- tetragonal CoFe4Ti5 (P4/mmm, #123): r2SCAN meta-GGA EFG Vzz (Co) -0.18 ×10²¹ V/m², Co-site field-gradient asymmetry parameter 0.00, absolute value of the nuclear quadrupole coupling constant of cobalt 1.84 MHz, highest pure quadrupole resonance frequency of cobalt 0.394 MHz